First-principles data

crystal  space group  case  functional  result
MgNaBN$_2$  I$\bar{4}$m2, #119  -  HSE06 hybrid DFT  computed minimum direct energy gap 4.111 eV
Y2ZnPd3  R-3m  -  HSE06 hybrid DFT  computed VBM–CBM gap 0.0 eV
Na$_2$SiP$_2$  Ibam, #72  -  vdW-DF-C09  orientationally averaged effective hole mass (harmonic average) 1.113 m₀
TaAlBa$_2$O$_6$  Fm$\bar{3}$m, #225  under 15 GPa  DFT (PBEsol)  computed minimum direct energy gap 3.689 eV